DFT results

| formula | space group | case | theory | formation energy E_f [eV] |
|---|---|---|---|---|
| ordered In0.25Ga0.5Al0.25Se | P3m1 | neutral Al on the Se site (site 3 of 8), 48-atom supercell, elemental reference states | rVV10 | 2.9 |